Simulation summary

Sc5Ru6Si (space group Immm); r2SCAN; per-atom electron population of the occupied Sc(3d) states 1.8; centre of gravity of the occupied Sc 3d states with respect to the Fermi energy -1.94 eV; per-atom electron population of the occupied Ru(4d) states 7.6; centre of gravity of the occupied Ru 4d states with respect to the Fermi energy -1.81 eV; per-atom electron population of the occupied Si(3p) states 2.7; centre of gravity of the occupied Si 3p states with respect to the Fermi energy -3.80 eV
C4H2Cl2N2 (space group P2_1/c); r2SCAN+rVV10; Bader volume averaged over C sites 8.7 Å3; Bader volume averaged over H sites 5.7 Å3; Bader volume averaged over N sites 15.2 Å3; Bader volume averaged over Cl sites 29.5 Å3